According to ωB97M-V/SMD//B3LYP-D4, Ti-N scission by OH⁻ at an oxidized Ti nitride surface (aqueous, cluster model TiF3-NHTi(OH)3) (hydrolysis reaction, 3 additional explicit waters, etchant concentration 1 mol/L) (remark: this method missed its lab check; no saddle was found, so a constrained structure stands in for it; includes the metal's uptake of water; the metal may hold too few waters; forms with a further bridge, which can be much lower, were left out) has a ΔGTS relative to the free reactants for Ti–N bond scission at 25 °C of -120.8 kJ mol⁻¹.
At the ωB97M-V/SMD//B3LYP-D4 level, the aqueous oxidation of the Si-H bond of SiH(CH3)2-H (a cluster model of hydrogen-rich SiC or SiCO) by peracetic acid (3 further explicit waters, etchant at 1 mol/L, one-step oxidation) (remark: this method missed its lab check; probably too high, as this functional overestimates saddles with a long O-O bond) shows a Gibbs free energy of activation relative to the separated reactants at 25 °C (Si–O and H–O forming, Si–H and O–O breaking, 2 H transferred) of 136.7 kJ mol⁻¹.
According to LC-ωPBE-D3(BJ)/SMD//B3LYP-D4, hydrolytic cleavage of the yttrium–oxygen bond of the Y2O3 model compound Y(OH)2(H2O)-OY(OH)2(H2O) by H3O⁺ in aqueous acid (hydrolysis reaction, 3 additional explicit waters, etchant concentration 1 mol/L) (remark: this method missed its lab check; includes the metal's uptake of water; the metal may hold too few waters; forms with a further bridge, which can be much lower, were left out) has a ΔGTS relative to the free reactants for Y–O bond scission at 25 °C of -83.4 kJ mol⁻¹ and a G(product complex) − G(separated reactants) at 25 °C of -98.1 kJ mol⁻¹.
At the PBE0-D3(BJ)/SMD//B3LYP-D4 level, hydrolytic cleavage of the tungsten–oxygen bond of the WO3 model compound WO2(OH)-OWO2OH by H3O⁺ in aqueous acid (1 additional explicit water molecule(s), etchant 1 mol/L, hydrolysis pathway) (remark: this method missed its lab check; in ωB97M-V/SMD it lies below a neighboring minimum, so is no barrier from that side; includes the metal's uptake of water; the metal may hold too few waters; with so few waters the separated reactants lie too high, so the etchant seems too reactive; forms with a further bridge, which can be much lower, were left out) shows a ΔGTS relative to the free reactants for W–O bond scission at 25 °C of 53.9 kJ mol⁻¹.
According to ωB97M-V/SMD//B3LYP-D4, H2O2/HF oxidation of the Ge-H bond in the SiGe cluster model GeH2(SiH3)-H, in water (one-step oxidation mechanism, with 3 additional explicit waters, etchant as a preformed complex at 1 M) (remark: this method missed its lab check; probably too high, as this functional overestimates saddles with a long O-O bond) has a ΔG‡ relative to separated reactants for Ge-O bond formation, H-O bond formation, Ge-H bond breaking, O-O bond breaking and H transfer, 25 °C of 152.7 kJ mol⁻¹.
At the r2SCAN-D4/SMD//B3LYP-D4 level, aqueous silicon–hydrogen bond oxidation in the Si(SiH3)3–H cluster model of Si with HOCl as the oxidizer (microsolvated by 3 additional waters, 1 mol/L etchant, concerted oxidation) (remark: this method missed its lab check) shows a Gibbs energy of the transition state relative to the separated reactants (Si-O forms, H-O forms, Si-H breaks, O-Cl breaks and H transfer, 25 °C) of 84.2 kJ/mol.
At the r2SCAN-D4/SMD//B3LYP-D4 level, the oxidation of the Ge–Si bond in GeH2(SiH3)-SiH3 (a cluster model of SiGe) by aqueous H2O2 in the presence of H3O⁺ (one-step oxidation mechanism, with 3 additional explicit waters, etchant as a preformed complex at 1 M) (remark: this method missed its lab check) shows a free-energy barrier relative to infinitely separated reactants, Ge-O forms, Si-O forms, Ge-Si breaks, O-O breaks, 2 H transfers, 25 °C of 97.6 kJ mol⁻¹.